When a Ga atom (neighbours O at 1.81, 1.86, 1.86 and 1.88 Å; nearest metal Ga at 3.12 Å) in low-density a-InGaZnO4 model with ρ = 4.75 g·cm⁻³ (quenched, defect-free, sample ID 1) is calculated with LAK ΔSCF on r2SCAN geometries (remark: not checked against measurements; a learned potential made the glass), the core-level Ga 2p binding-energy shift (relative to its element's mean in the defect-free film) is 0.00 eV.